Ba6ZrS8(210) surface (space group Fm-3m) (top layer S, then 2 Ba (out of Ba4S2) and S, from the bulk band edges) was studied in r²SCAN+rVV10, where its ionization potential equals 4.42 eV.

Within r2SCAN meta-GGA, C-type lutetium pyrosilicate(110) surface (top layer 2 O, then Lu, from the bulk band edges) is found to have an E_vac − E_CBM of 2.06 eV.

Within r2SCAN meta-GGA, Y2Ni2In(100) surface (space group P4/mbm) (top layer Y, then Ni) is found to have a γ_surf of 1.43 J/m².

A Zr monovacancy adjacent to a F-for-O substitution in HZO (HfZrO4) (space group Pc) (an ordered alloy) was studied in r2SCAN meta-GGA (remark: F_O–v_Zr can rearrange into a lower defect), where its energy of the lowest-lying structure found with net charge -3 and pair distance 3.53 Å, referenced to the closest pair equals 0.90 eV, its energy of the lowest-lying structure found with net charge -3 and pair distance 3.69 Å, referenced to the closest pair equals 0.98 eV, its energy of the lowest-lying structure found with net charge -3 and pair distance 4.5 Å, referenced to the closest pair equals 0.90 eV, its energy of the lowest-lying structure found with net charge -3 and pair distance 4.75 Å, referenced to the closest pair equals 0.95 eV, its energy of the lowest-lying structure found with net charge -3 and pair distance 4.79 Å, referenced to the closest pair equals 0.92 eV and its energy of the lowest-lying structure found with net charge -3 and pair distance 4.82 Å, referenced to the closest pair equals 0.81 eV.